Simulation summary

formula, case, method, remark, Arrhenius E_des for intact molecular desorption at 250 °C [eV], log10 of the molecular desorption rate constant in s⁻¹ at 150 °C, log10 of the molecular desorption rate constant in s⁻¹ at 250 °C, log10 of the molecular desorption rate constant in s⁻¹ at 350 °C
amorphous SiO₂ surface bearing 4.1 OH groups per nm², "bis(acetylacetonato)dicarbonylruthenium adsorbed on a full inhibitor layer of acetic acid (bound by AcOH + OH* → C2H3O2* + H2O; 3.4 per nm²), less one molecule per cell,, 1.45 nm² cell", transition-state theory on optB88-vdW//r2SCAN+rVV10, not checked against measurements; one patch of a glass that a learned potential made; the slab has a lower form; with estimated vibrations, 1.17, 4.8, 7.5, 9.2